wet-chemical oxidation of SiGe by aqueous peracetic acid as modeled at the Si-H bond of the SiH(GeH$_3$)$_2$-H cluster, 3 further explicit waters, etchant at 1 mol/L, one-step oxidation by ωB97M-V/SMD//B3LYP-D4 (remark: this method missed its lab check) => activation Gibbs energy ΔG‡ with respect to separated reactants, Si–O and H–O bonds forming, Si–H and O–O bonds breaking, H transfer, 25 °C 143.0 kJ/mol
aqueous cleavage of the Ge-O bond of Ge(GeH3)3-OGeH3 (a cluster model of germanium's native oxide) by H2O2 (keeping its O-O bond), 3 further explicit waters, etchant at 1 mol/L, direct path with no adduct by r²SCAN-D4/SMD//B3LYP-D4 (remark: this method missed its lab check; no saddle was found, so a constrained structure stands in for it) => Gibbs energy of the transition state relative to the separated reactants (Ge-O forms and Ge-O breaks, 25 °C) 105.7 kJ/mol